- Al<sub>3</sub>AsSb<sub>2</sub> (Imm2), +0.8% biaxial strain in the (001) plane: HSE06@PBE calculated minimum direct band gap 1.720 eV
- rock-salt ZnO (Fm-3m), -2% biaxial strain in the (111) plane: TPSS calculated minimum direct band gap 2.168 eV [measured: unstrained ZnO (P63mc): band gap = 3.37 eV (300 K)]
- SrPb<sub>2</sub>Zr<sub>2</sub>Nb<sub>2</sub>O<sub>12</sub> (R-3m): DFT-PBE calculated minimum direct band gap 2.281 eV
- zinc blende SiGe (F-43m): DFT-PBEsol calculated minimum direct band gap 1.641 eV